Calculated properties

[transition-state theory on HSE06-D3(BJ)//r²SCAN+rVV10] Si(111), with one F on each top Si atom, etch step ClF3(g) → ClF (near the surface, with no covalent bond to it) + 2 F (together on the site's own Si), with the surface's Si-Si (the named bond) parted (the first reaction of ClF3 near the Si-Si back bond of (*Si)3SiF), 1.15 nm² cell (remark: r2SCAN+rVV10 missed its lab check on barriers; a structure isn't fully relaxed; another bond may react more easily): log10 of the gas-surface reaction rate per open site in s⁻¹ at 1 Torr and 25 °C, gas phase as the initial state = -2.6, log10 of the gas-surface reaction rate per open site in s⁻¹ at 1 Torr and 250 °C, gas phase as the initial state = -0.6, log10 of the gas-surface reaction rate per open site in s⁻¹ at 1 Torr and 600 °C, gas phase as the initial state = 0.6, log10 of the rate constant (s⁻¹) from the adsorbed state at 25 °C = 7.3
[RPBE//r²SCAN+rVV10] hydroxylated low-cristobalite SiO2(101) with 4.9 non-geminal silanols per nm², etch step (*CH2)(*O)2SiF + HF(g) + H2O(g) → (*O)2SiF2 + *CH3 + H2O(g) (HF breaking the Si-C back bond, with H2O as the proton's relay; CH2 in place of one of the site's O neighbours), 1.63 nm² surface cell (remark: r2SCAN+rVV10 missed its lab check on barriers): reaction barrier with respect to the adsorbed reactant = 2.61 eV, transition-state energy vs. reactants at infinite separation = 1.85 eV, reverse barrier from the adsorbed products = 1.82 eV
[RPBE] Ti at the Mo(110)/N-terminated wurtzite AlN(000-1) coincidence interface, one solute per 0.84 nm² of interface, lattice-matched at 6:5 surface cells with a 19.5° twist, mismatch strain of 1.4% and -0.6% taken up by AlN (remark: not checked against measurements; an idealized interface, with no sites tried inside the AlN): E_seg at the most favorable segregation site, relative to a substitutional site in bulk Mo (negative if bound) = -0.56 eV
[HSE06 on r²SCAN geometries] amorphous In-Ga-Zn-O (In:Ga:Zn = 2:1:1), Ga atom (bonded to 4 O; 3.77 Å from the defect) at interstitial H (charge -1; as H on metal; nearest metals Zn at 1.7 Å, Zn at 1.7 Å, In at 2.5 Å, Ga at 3.0 Å and Zn at 3.2 Å) (remark: such values missed their lab check; a learned potential made the glass; usually not the lowest form at this charge): ⁷¹Ga quadrupole coupling constant (C_Q) = 23.2 MHz
[CCSD(T)//ωB97X-D3(BJ)] gaseous TaS, name: tantalum monosulfide (remark: not checked against measurements; a ground state's spin is unsure): vertical ionization energy = 7.56 eV, AIE = 7.58 eV
[scalar-relativistic r²SCAN] an isolated pair of neutral Hf and Re atoms, lowest electronic state found, head-on collision, by centre-of-mass energy (remark: not checked against measurements): internuclear separation at closest approach for E = 300 eV = 0.972 Å, internuclear separation at closest approach for E = 1000 eV = 0.753 Å, internuclear separation at closest approach for E = 3000 eV = 0.575 Å
[r²SCAN ΔSCF on r²SCAN+rVV10 geometries] pristine β-Ga2O3(010), O atom (in ClMoO2; bonded to Mo) of the adsorbed product of the step MoO2Cl2 → MoO2Cl* + Cl*, coverage = 0.73/nm2 (remark: not checked against measurements; the surface is metastable, as it has a lower form; the product may have lower forms): initial-state term of ΔEB(O 1s) relative to O attached to Mo in MoO2Cl2 gas = 0.37 eV
[rev-vdW-DF2] adlayer of Cp on Al-terminated θ-CuAl2(001), surface cell area 1.46 nm² (remark: not checked against measurements; the surface itself rearranges): average formation energy per adsorbate with respect to CH4 and H2 gases, 4.8 adsorbates/nm² = 5.62 eV, average formation energy per adsorbate with respect to CH4 and H2 gases, 5.5 adsorbates/nm² = 5.93 eV
[r²SCAN] 4H-SiC [P63mc], P on Si's site next to interstitial F, in its lowest form at each charge (remark: not checked against measurements): relaxation volume ΔV_rel of the 0 charge state = 6.4 Å3, dE_f/dε for biaxial strain in the (001) plane, tension positive, q = 0 = -152 meV/%, lowest slope of formation energy vs. tensile strain among defect orientations, uniaxial stress along [100], charge 0 = -66 meV/%, maximum ∂E_form/∂ε over orientations, uniaxial tension along [100] with lateral relaxation, charge state 0 = -50 meV/%
[RPBE//r²SCAN+rVV10] clean Cu(111), reaction Co(CO)3(NO) → O* + C3CoNO3*, 0.88 nm² supercell (remark: not checked against measurements): adsorbed-product state energy with respect to the isolated reactants (with annealing of the surface) = 0.51 eV
[ωB97X-D3(BJ)] reactant complex of the gas-phase abstraction Pt(MeCp)(CH3)3 + H → Pt(cyclo[C(CH2)CHCHCHCH])(CH3)3 + H2, multiplicity = 2: relative entropy at 298 K and 1 bar (vs. separated reactants) = -52.9 J/(mol K), net Hirshfeld charge on the first reactant moiety = 0.00 e, net spin population on the first reactant fragment = 0.01
[r²SCAN+rVV10] a free-standing (011) film of 12 cation layers cut from monoclinic (P21/c) HfO2, bare (remark: this method missed its lab check): percentage change from bulk in the separation of cation layers 1 and 2 (labelled from the surface inwards, mean of upper and lower faces) = -17.6 %, percentage change from bulk in the separation of cation layers 2 and 3 (labelled from the surface inwards, mean of upper and lower faces) = 6.1 %, percentage change from bulk in the separation of cation layers 3 and 4 (labelled from the surface inwards, mean of upper and lower faces) = -2.8 %, percentage change from bulk in the separation of cation layers 4 and 5 (labelled from the surface inwards, mean of upper and lower faces) = 0.9 %, percentage change from bulk in the separation of cation layers 5 and 6 (labelled from the surface inwards, mean of upper and lower faces) = -0.6 %, percentage change from bulk in the separation of cation layers 6 and 7 (labelled from the surface inwards, mean of upper and lower faces) = 0.3 %
[HSE06 on r²SCAN geometries] amorphous In-Ga-Zn oxide (In:Ga:Zn = 10:1:1), O atom (bonded to 2 In and 1 Zn; 3.17 Å from the defect) at an O vacancy holding two H (charge +2; as one H on metal and a hydroxyl; the missing O was bonded to 3 In; nearest metals In at 1.8 Å, In at 2.3 Å, In at 2.3 Å, In at 3.2 Å and In at 3.6 Å) (remark: such values missed their lab check; a learned potential made the glass): ¹⁷O QCC (C_Q) = 4.51 MHz
[LAK on r²SCAN geometries] amorphous In-Ga-Zn-O (In:Ga:Zn = 1:3:2), O atom (bonded to 2 In and 2 Zn; to 2 In and 1 Zn without the defect; 3.82 Å from the defect) at interstitial H (charge -1; as a hydroxyl; nearest metals Ga at 2.4 Å, Ga at 2.5 Å, Zn at 2.6 Å, Zn at 2.7 Å and In at 2.8 Å) (remark: such values missed their lab check; a learned potential made the glass; metals trap two of the electrons, and in HSE06 such forms are almost never as stable as charge +1): ¹⁷O QCC (C_Q) = 3.55 MHz
[LAK on r²SCAN geometries] amorphous In-Ga-Zn oxide (In:Ga:Zn = 2:1:2), interstitial H (charge 0; as H on metal; nearest metals Zn at 1.7 Å, Ga at 3.0 Å, Zn at 3.4 Å, In at 3.4 Å and In at 3.5 Å) (remark: not checked against measurements; a learned potential made the glass; the structure isn't a minimum in HSE06; this form is never the stable one in HSE06): second-moment width √M2 of the full In, Ga and H ESR hyperfine envelope = 17.4 mT, root-mean-square width of the entire electron spin resonance spectrum arising from indium, gallium and hydrogen hyperfine interactions (neglecting the nucleus that broadens it most) = 5.9 mT, participation ratio P of the spin distribution (~160-atom cell, whole cell = 1) = 0.037
[LDA + Landauer transport] (31-41) twin GB in TiB2 (AlB2 prototype) (remark: the same calculation in r2SCAN missed its lab check on pure metals' clean boundaries; its magnetic state is unsure): spin-up RA product = 7.48 fΩ m², AR_↓ = 7.48 fΩ m²
[LAK on r²SCAN geometries] a-InGaZnO4 (low density, 5.53 g/cc), O atom (bonded to 2 Ga and 1 Zn; 3.80 Å from the defect) at an O vacancy holding two H (charge +2; as one H on metal and a hydroxyl; the missing O was bonded to 2 In and 2 Zn; nearest metals In at 1.9 Å, In at 2.1 Å, Zn at 2.4 Å, Zn at 3.1 Å and Ga at 3.6 Å) (remark: such values missed their lab check; a learned potential made the glass): ¹⁷O QCC (C_Q) = 4.83 MHz
[PBEsol (partly with r²SCAN force constants) + T-matrix] α-alumina [#167], substitutional antimony on the aluminum site, q = -2, Sb displaced from the lattice site after relaxation (remark: not checked against measurements; the defect's scattering is probably a little low; a weak resonance can come from the cell's size; the change in the bonds probably reaches beyond the atoms calculated): resonance frequency for phonon scattering = 3.7 THz
[DD-RSH-CAM] cubic Y2O3 [Ia-3], Ce on Y's site, on the 8a site with 6 O neighbours at a mean 2.28 Å (remark: not checked against measurements): ZPL position for hole capture by a center of charge 0 = 4.14 eV, E_rel (h⁺ capture at q = 0) = 1.44 eV, average vibrational quantum for hole capture by a center of charge 0 = 66 meV, lower-bound Huang-Rhys factor for capture of a hole by the defect with charge 0 = 21.7, classical energy barrier for hole capture by multiphonon emission at charge 0 = 1.27 eV, luminescence band maximum for radiative capture of a hole by the defect with charge 0 = 2.70 eV
[r²SCAN+rVV10] amorphous MgAl2O4, reaction Mg-O + H2O → Mg-OH + H-O of one molecule with one Mg-O bond, at one 2.08 Å bond picked as typical, with the attacked Mg bonded to 5 O, and the leaving O to 1 Al and 3 Mg at angles of 89°, 109° and 128° to the bond (remark: barely checked against measurements; a learned potential made the glass; other bonds change too; probably about 0.2 eV too low, to judge by coupled cluster on molecules; the search is unsure in glasses with a metal): barrier height ΔE‡ relative to the infinitely separated molecule and glass = 1.20 eV
[optB88-vdW//rev-vdW-DF2] BHF2* → BHF* + F* on Ru(0001) (remark: the same calculation in rev-vdW-DF2 missed its lab check; a reactant or product has no intact minimum): transition-state energy relative to the adsorbed reactant = 0.70 eV, Ea,app (from the gas-phase reactant) = -0.21 eV
[LDA] rocksalt-structured SrO/BaO superlattice with (110) interfaces, 2 and 2 cation planes in turn, stress-free, space group Pmmn, pseudocubic axes a ≤ b (remark: not checked against measurements): lattice parameter along the a axis = 5.254 Å, lattice constant b = 5.254 Å, c = 5.255 Å, volume per formula unit = 36.26 Å3, largest absolute difference between a cell angle and 90° = 0.8 deg
[r²SCAN] Al solute at the Σ11 (332)/[1-10] symmetrical tilt grain boundary of bcc Mo, Mo-site substitution, d = 1.9 Å from the GB plane, GB area per solute 0.93 nm² (remark: this method missed its lab check): dopant or impurity segregation energy, bulk Mo substitutional site as zero (negative if trapped) = -0.01 eV
[DD-r²SCAN + one-dimensional multiphonon theory with HSE06 coupling] gallium arsenide, substitutional phosphorus on the gallium site, spin-polarized, total moment 1 μB at charge state +1 and 0 μB at charge state 0, not the lowest-energy structure but a metastable one at charge state 0 (remark: the same atoms are lower as another defect; other routes probably dominate; such values missed their lab check badly, and real capture can be far faster): direct multiphonon-emission cross section for conduction-band electron capture at 300 K, q = +1 = 3.7e-15 cm²